{"formula": "CsRbOs4O12", "sg": "I-4m2", "xc": "DFT-PBEsol", "density of states within about 0.4 eV of the Fermi level [states/eV per atom]": 0.593}
{"formula": "Zr3Ta2C5", "sg": "#12", "case": "Ti on the Zr site (site 2 of 2), 1/9 substitution", "xc": "PET-MAD-S 1.6 (machine-learned potential)", "substitution energy [eV]": 0.25}